Computed values

Crystal	Symmetry	Case	Theory	Remark	Excess energy over the bulk crystal (0 K) [eV/atom]	Excess energy per nominal surface area (0 K) [J/m²]
tetragonal Os2Al3	I4/mmm	isolated [100] nanowire with a diameter of 1.5 nm, made, 40 atoms/cell, cell formula Al24Os16	PBEsol on rescaled r2SCAN geometries	not checked against measurements	0.557	2.45